r2SCAN run on AgAu4Ga3Sr2 in P-4m2, No. 115 finished: unscreened Drude plasma energy = 5.25 eV, smallest principal Drude plasma energy ħω_p = 4.57 eV, energy of the lowest-lying plasmon = 9.42 eV, plasmonic quality factor −ε1/ε2 at 633 nm = 1.0, absorptance averaged over the solar spectrum in the opaque limit = 29 %, visible light transmission (VLT) through a 10 nm film = 32 %
r2SCAN run on GaMoPt6 in P4/mmm, No. 123 (remark: metallic, and in good metals electrons carry most of the heat) finished: bulk-to-shear modulus ratio = 2.98, vl = 4.48 km s⁻¹, transverse acoustic velocity = 2.15 km s⁻¹, mean sound velocity vm = 2.42 km s⁻¹, TD = 291 K, κph,min = 0.80 W m-1 K-1